First-principles data

low-density amorphous InGaZnO4 (5.53 g/cm³), O atom (neighbours In at 2.07 Å (which has 6 O), In at 2.10 Å (5 O), In at 2.12 Å (5 O); 2.43 Å from the defect) at an O vacancy (charge +2; the missing O was bonded to 2 In, 1 Ga and 1 Zn; nearest metals Zn at 2.2 Å, In at 2.5 Å, In at 2.6 Å, Ga at 3.0 Å and Ga at 3.3 Å), smeared by 1 eV, energy axis anchored to the peak position measured for ZnO / r2SCAN with a full core hole (remark: not checked against measurements; a learned potential made the glass; includes a lasting rearrangement of the glass) / peak cross-section of the O K-edge absorption (1st of 2 peaks): 0.79 Mb / peak cross-section of the O K-edge absorption (2nd of 2 peaks): 0.88 Mb